formula, space group, case, method, result
MnV4O8(AsO4)3, P-4, -, HSE06, theoretical energy band gap 2.72 eV
monoclinic Pd₅Ni₂O₁₂, P2/m, -, r2SCANh, magnetic moment 0.00 μ_B/atom
orthorhombic Ti₃CsO₆, Cmcm, -, r2SCAN, elongation of the equilibrium crystal habit 1.01; flatness of the equilibrium crystal habit 1.89; surface area fraction of the dominant form on the equilibrium crystal shape 49 %; average surface energy γ_avg of the Wulff particle 0.48 J/m^2; formation energy of a 5-nanometer particle -3.022 eV atom⁻¹; equilibrium crystal shape (ECS) sphericity Ψ 0.82
orthorhombic SnAl₂BeN₄, Pmn2₁, -, r2SCAN, formation energy per atom -1.04 eV atom⁻¹
orthorhombic PtZrGe(210) slab, Pnma, -, r2SCAN, work function 4.35 eV
rhombohedral GeTe, -, -, "the study of doping limits (r2SCAN, against HSE06's band edges)", p-type Fermi level limit above Ev -0.41 eV; EC − EF at the n-type doping limit 0.69 eV
triclinic MoCr₅Sc₄O₂₄, P1, -, r2SCAN+rVV10, formation energy per atom -2.43 eV atom⁻¹
orthorhombic Al₃Ni, Pnma, -, r2SCAN, average volume per atom 14.3 Å^3/atom
monoclinic ZrMg₃Ca₆Li₂S₁₂(132) slab, Cm, -, r2SCAN+rVV10, surface energy 0.61 J/m^2
BaRuP2O7, P21/c, -, r2SCAN+rVV10, average volume per atom 13.3 Å^3/atom
tetragonal VCrBi₂O₈, I4̄, -, r2SCAN+U, magnetic moment 0.08 μ_B/atom
hexagonal Rh₃Co₃SrAs₄, P6̄m2, -, r2SCAN, magnetic moment 0.00 μ_B/atom
monoclinic Mo₂TaO₈(112̄) slab, Cm, -, r2SCAN+U+rVV10, surface energy 0.64 J/m^2
monoclinic WCuRbCs₂TeS₄, P2₁/m, -, PBEsol, formation energy per atom -0.84 eV atom⁻¹
trigonal V₂TaGe₂C₂, P3̄m1, -, PBEsol, modulus of rigidity (G) 82 GPa; tensile modulus 216 GPa
CeBiHf6Si8O32, I-4, -, r2SCAN, density ρ 6.67 g/cc; energy relative to the most stable decomposition products 40 meV atom⁻¹; cohesive energy per atom 6.83 eV atom⁻¹
ZrZnAl2, P4/mmm, -, r2SCAN, density ρ 5.23 g/cc; cohesive energy per atom 4.10 eV atom⁻¹; total density of states (TDOS) at EF 0.234 per eV per atom
Lu2Sc4MoN8, Cm, -, r2SCAN, magnetic moment 0.00 μ_B/atom
trigonal Bi₂Mn₂Ba, P3̄m1, -, HSE06, theoretical energy band gap 0.78 eV
Ba2PtCu2, Immm, -, r2SCAN, formation energy per atom -0.33 eV atom⁻¹
orthorhombic InLiS₂, Pna2₁, -, r2SCAN+rVV10, modulus of rigidity (G) 17 GPa; tensile modulus 46 GPa
tetragonal CoFeB(201) slab, P4/mbm, -, r2SCAN, work function 4.43 eV
tetragonal Sr₅Li₁₀Ge₄SiO₂₀, I4̄, -, r2SCAN, average volume per atom 11.6 Å^3/atom
tetragonal Mo₈Si₁₅P, P4mm, dilute P impurity, r2SCAN, dissolution energy of the dopant -0.22 eV; dopant solution enthalpy ΔH_sol at the solid solubility limit 0.46 eV; ΔV per solute atom -0.6 Å^3